Computed values

GeO$_3$Zn (space group #15) was studied in G0W0 with spin-orbit coupling, where its calculated band gap equals 4.6 eV.

O$_7$Pb$_2$Ta$_2$ (space group #46) was studied in HSE, where its calculated band gap equals 3.6 eV.

AuGaS$_2$ (space group #72) was studied in r2SCAN+rVV10, where its calculated band gap equals 0.9 eV.

Within r2SCAN+rVV10, BeTe$_4$Zn$_3$ (space group #11) is found to have a calculated band gap of 1.9 eV.